DFT results

formula  system  theory  remark  result
bare bixbyite Y2O3(111)  top Y atom (originally bonded to 5 O) carrying 3 Cl and 1 NMe3 (the surface has 3 H on its O atoms), 1.94 nm² cell  r²SCAN+rVV10  a state may be metastable  Bader charge of the Y atom 2.18 e; total Bader charge of the ligands -2.37 e; outward displacement of the Y atom 1.54 Å; length of the Y atom's shortest bond to the surface 2.14 Å; number of the Y atom's remaining bonds to the surface 2
hydrogenated amorphous silicon, with 10% H (modelled as H12Si108)  reaction Si-Si + CH3OH → Si-OCH3 + H-Si of one molecule with one Si-Si bond, at one 2.36 Å bond picked as typical, with the attacked Si bonded to 4 Si, and the leaving Si to 4 Si at angles of 88°, 102° and 111° to the bond, at the transition state  r²SCAN+rVV10  a learned potential made the glass; the highest of 3 saddles  Bader charge of the attacked Si 0.59 e; Bader charge of the leaving Si 0.13 e; Bader charge of the molecule's O -1.22 e; Bader charge of the transferred H -0.41 e
near-interface K interstitial in Si4O5N2/Si(001)  0.3 Å into the Si from interface 2, bonded to 1 H + 2 N + 6 O at charge +1, bonded to 1 H + 2 N + 2 O + 2 Si at charge -1  TASK  one site in one model; includes a wider rearrangement of the stack; its depth differs with its charge; the same calculation in HSE06 missed its lab check  effective correlation energy U (charge 0) -2.26 eV
the gas-phase ligand exchange CoCl2 + Al(N(CH3)2)3 → Co(N(CH3)2)Cl + Al(N(CH3)2)2Cl  -  ωB97M-V//ωB97X-D3(BJ)  not checked against measurements; the saddle lies below the separated products; part of the path wasn't followed, so the barrier may be higher  transition-state enthalpy at 298 K (relative to the separated reactants, quartet path) -102.0 kJ/mol